Simulation summary

PET-MAD-S 1.6 (machine-learned potential) gives NaLi3Be2Te3S (Cm) (remark: doubtful: the cell and its end members may not have kept one structure) a mixing enthalpy with respect to Cm NaLi$_{3}$Be$_{2}$S$_{4}$ and Cm NaLi$_{3}$Be$_{2}$Te$_{4}$ of 12.65 meV per atom.